First-principles data

vdW-DF3-opt1 gives a Sn$_{Nb}$ center in orthorhombic TiTa$_{4}$NbC$_{6}$ in Pmm2 (substituted fraction x = 1/4) a density of states within about 0.4 eV of the Fermi energy of 0.320 states/eV per atom.
DFT-r2SCAN predicts that a Cd$_{Pt}$ center in L12 CrPt$_{3}$ in Pm$\bar{3}$m (substituted fraction x = 1/24) has a substitutional energy of 0.10 eV.